Calculated properties

Crystal & Space group & Functional & Result \\
\hline
MoSSe₃W & P3m1 & r2SCAN+SOC & valence-band spin splitting 480 meV \\
WMoTe2Se2 & P3m1 & r2SCAN+SOC & valence-band spin splitting 470 meV \\
W3MoSe4S4 & P3m1 & r2SCAN+SOC & valence-band spin splitting 460 meV; conduction-band spin splitting Δ_c 21 meV \\